Calculated properties

| Crystal | Symmetry | System | Functional | Result |
|---|---|---|---|---|
| ordered Mn2Ga0.5Al0.5B2 | C2/m | - | DFT-LDA | net spin moment 0.12 μB per atom |
| GdNi9Si2 | I41/amd | - | PBE+U | maximum site-projected spin moment 6.890 μB |
| CaBrCl | P2/m | - | DFT (PBEsol) | calculated bandgap energy 4.72 eV |
| Nb2CN | Imma | - | LDA (VWN) | calculated bandgap energy 0.00 eV |
| KLaSn2O6 | P4/mmm | +1.5% uniaxial strain along [001] | HSE06@PBE | calculated min. direct gap 3.567 eV |
| Na6SbBi | P-6m2 | - | DFT (PBEsol) | crystal density 3.285 g cm⁻³; mean nearest-neighbour distance 3.120 Å; length of lattice vector a 5.359 Å; unit-cell parameter c 9.526 Å; average distance from the Sb site to its 11 nearest neighbors 3.309 Å |
| TiMoC | R3m | - | SevenNet-0 (machine-learned potential) | second-order elastic constant C44 72.89 GPa; Poisson's ratio from the Hill-averaged bulk and shear moduli 0.295; longitudinal wave velocity of the polycrystalline aggregate 6.451 km s⁻¹; transverse elastic wave velocity in the polycrystal 3.479 km s⁻¹; elastic-constant Debye temperature TD 495.3 K |
| zinc-blende InP | F-43m | +0.8% uniaxial strain along [001] | PET-OMat-S+D3(BJ) (machine-learned potential) | frequency of the lowest Γ-point optical mode (negative values denote imaginary frequencies) 294.8 cm^-1 |